DFT results

| Formula | Symmetry | Method | Remark | Heat of formation [eV per atom] | experimental value |
|---|---|---|---|---|---|
| Ba2ZrSnO6 | P4/mmm, tetragonal | r2SCAN | - | -3.09 | - |
| SbB2N3 | Cmc21, orthorhombic | PBE+D3(BJ) | doubtful: it includes the strain energy of another functional's geometry | -0.44 | - |
| CuAu3 | Pm-3m | rSCAN | doubtful: it includes the strain energy of another functional's geometry | 0.00 | CuAu3 (phase not stated): formation enthalpy = -16.1 kJ/mol (298 K) |
| Er2Mn2Ge3 | Cmcm, orthorhombic | PBE | - | -0.50 | - |